[the study of adsorption in HSE06 (starting from r2SCAN's structures)] hexagonal SrBe3O4 (P-62c, no. 190), (10-10)-oriented surface: adsorption energy E_ads of NH3 calculated with the HSE06 hybrid functional = -0.82 eV